* tetragonal Ba1 Bi1 Hf1 Na1 O6 [I-4m2, no. 119]: r2SCAN cell length a 5.858 Å, c-axis lattice parameter 8.284 Å, crystal density 7.520 g cm⁻³, avg. NN distance r<sub>NN</sub> 2.233 Å
* S2 Se2 Sn1 V1, two-dimensional crystal: PBE cell length a 3.478 Å, unit-cell edge length b 6.499 Å, avg. NN distance r<sub>NN</sub> 2.487 Å, vertical height h between the lowest and highest atoms 3.254 Å